Calculated properties

Na₄PaO₅ (I4/m)
functional: r²SCAN
mean Bader atomic volume of sodium: 8.1 Å3
mean Bader atomic volume of protactinium: 15.7 Å3
mean Bader atomic volume of oxygen: 16.9 Å3

Rb₃Na(SeO₃)₂ (P-3m1)
functional: r²SCAN
mean Bader atomic volume of rubidium: 25.9 Å3
mean Bader atomic volume of sodium: 8.9 Å3
mean Bader atomic volume of selenium: 20.5 Å3
mean Bader atomic volume of oxygen: 17.4 Å3

HoFeGe2 (P21/m)
functional: r²SCAN
mean Bader atomic volume of holmium: 16.9 Å3
mean Bader atomic volume of iron: 13.6 Å3
mean Bader atomic volume of germanium: 20.8 Å3

Sc₂Ti₂O₅S₂ (I4/mmm)
functional: r²SCAN
mean Bader atomic volume of scandium: 9.4 Å3
mean Bader atomic volume of titanium: 7.2 Å3
mean Bader atomic volume of oxygen: 14.2 Å3
mean Bader atomic volume of sulfur: 22.3 Å3

MnAu₆In (C2/m)
functional: r²SCAN
mean Bader atomic volume of manganese: 11.2 Å3
mean Bader atomic volume of gold: 19.2 Å3
mean Bader atomic volume of indium: 15.3 Å3

Cu₂Ti₅S₁₀ (P-1)
functional: r²SCAN
mean Bader atomic volume of copper: 11.0 Å3
mean Bader atomic volume of titanium: 8.9 Å3
mean Bader atomic volume of sulfur: 22.9 Å3

MgAgBi (R3m)
functional: r²SCAN+rVV10
mean Bader atomic volume of magnesium: 6.9 Å3
mean Bader atomic volume of silver: 26.7 Å3
mean Bader atomic volume of bismuth: 39.4 Å3

ZnIn₅Ga₄ (C2/m)
functional: r²SCAN
mean Bader atomic volume of zinc: 16.4 Å3
mean Bader atomic volume of indium: 25.3 Å3
mean Bader atomic volume of gallium: 19.7 Å3

Sr₅Sb₂OS (P4/mmm)
functional: r²SCAN+rVV10
mean Bader atomic volume of strontium: 20.3 Å3
mean Bader atomic volume of antimony: 54.7 Å3
mean Bader atomic volume of oxygen: 16.5 Å3
mean Bader atomic volume of sulfur: 45.5 Å3

AgXeF9 (I4/m)
functional: r²SCAN+rVV10
mean Bader atomic volume of silver: 14.0 Å3
mean Bader atomic volume of xenon: 10.8 Å3
mean Bader atomic volume of fluorine: 13.7 Å3

Ti₂Pd₃Ag (P4/mmm)
functional: r²SCAN
mean Bader atomic volume of titanium: 9.9 Å3
mean Bader atomic volume of palladium: 19.4 Å3
mean Bader atomic volume of silver: 17.0 Å3

FeCr2Te4 (C2/m)
functional: r²SCAN
mean Bader atomic volume of iron: 13.1 Å3
mean Bader atomic volume of chromium: 12.4 Å3
mean Bader atomic volume of tellurium: 33.3 Å3

Ga₅Ge (Cmmm)
functional: r²SCAN
mean Bader atomic volume of gallium: 17.7 Å3
mean Bader atomic volume of germanium: 20.1 Å3

AsP (P2₁/m)
functional: r²SCAN+rVV10
mean Bader atomic volume of arsenic: 24.0 Å3
mean Bader atomic volume of phosphorus: 23.1 Å3

Y₂Co₂Zn (Immm)
functional: r²SCAN
mean Bader atomic volume of yttrium: 16.6 Å3
mean Bader atomic volume of cobalt: 20.1 Å3
mean Bader atomic volume of zinc: 19.6 Å3

Rb₃CdF₆ (P2₁/c)
functional: r²SCAN
mean Bader atomic volume of rubidium: 26.5 Å3
mean Bader atomic volume of cadmium: 12.9 Å3
mean Bader atomic volume of fluorine: 17.8 Å3

Y₆BTe₅ (C2/m)
functional: r²SCAN+rVV10
mean Bader atomic volume of yttrium: 16.9 Å3
mean Bader atomic volume of boron: 27.8 Å3
mean Bader atomic volume of tellurium: 40.4 Å3

BaPt₄Bi₁₂ (Im-3)
functional: r²SCAN+rVV10
mean Bader atomic volume of barium: 28.5 Å3
mean Bader atomic volume of platinum: 24.8 Å3
mean Bader atomic volume of bismuth: 30.4 Å3

TeClF3 (P41)
functional: r²SCAN+rVV10
mean Bader atomic volume of tellurium: 17.4 Å3
mean Bader atomic volume of chlorine: 32.8 Å3
mean Bader atomic volume of fluorine: 16.1 Å3

LiBa₂B₅O₁₀ (P2₁/m)
functional: r²SCAN
mean Bader atomic volume of lithium: 2.8 Å3
mean Bader atomic volume of barium: 24.6 Å3
mean Bader atomic volume of boron: 1.4 Å3
mean Bader atomic volume of oxygen: 15.0 Å3

Ba₇SiN₆ (Pbcn)
functional: r²SCAN
mean Bader atomic volume of barium: 26.0 Å3
mean Bader atomic volume of silicon: 3.9 Å3
mean Bader atomic volume of nitrogen: 19.3 Å3

NaLi₆BiO₆ (R-3m)
functional: r²SCAN
mean Bader atomic volume of sodium: 10.3 Å3
mean Bader atomic volume of lithium: 2.9 Å3
mean Bader atomic volume of bismuth: 12.7 Å3
mean Bader atomic volume of oxygen: 17.5 Å3

Nb₄AlC₂ (Cmcm)
functional: r²SCAN
mean Bader atomic volume of niobium: 14.8 Å3
mean Bader atomic volume of aluminum: 15.5 Å3
mean Bader atomic volume of carbon: 11.8 Å3

FeRh₄Zn₂Ga (P4/mmm)
functional: r²SCAN
mean Bader atomic volume of iron: 10.1 Å3
mean Bader atomic volume of rhodium: 16.2 Å3
mean Bader atomic volume of zinc: 10.3 Å3
mean Bader atomic volume of gallium: 10.9 Å3